## NiHf3Se6 in P6_3cm, hexagonal
r²SCAN+rVV10 results
electron mass in the lightest direction: 0.70 mₑ
electron mass in the heaviest direction: 0.96 mₑ
electrons' distance to the next band at their edge: 0.22 eV
electrons' least distance to the next band, among the states near their edge: 0.08 eV
distance from the electrons' edge to the other spin's: 0.00 eV
hole mass in the lightest direction: 0.27 mₑ